When the vapor-phase ligand metathesis of Al(CH3)2Cl with Zn(C2H5)2 giving Al(C2H5)(CH3)2 and Zn(C2H5)Cl is calculated with collision-limit rate theory on ωB97M-V//ωB97X-D3(BJ) (remark: not checked against measurements; no saddle was found, and the real rate may be far lower), the log10 of an upper limit on the reaction probability per collision at 100 °C in the high-pressure limit is -1.6, the log10 of an upper limit on the reaction probability per collision at 200 °C in the high-pressure limit is -1.3, the log10 of an upper limit on the reaction probability per collision at 300 °C in the high-pressure limit is -1.1 and the log10 of an upper limit on the reaction probability per collision at 400 °C in the high-pressure limit is -0.9.
When hydrogen at an interstitial site next to a germanium-for-aluminum substitution in AlN (charge 0, atom: Ge with 1 H at 1.71 Å and 4 N at 1.90 to 2.00 Å, part of the defect) is calculated with DFT-r2SCAN, the ground-state Bader charge of Ge is 2.01 e.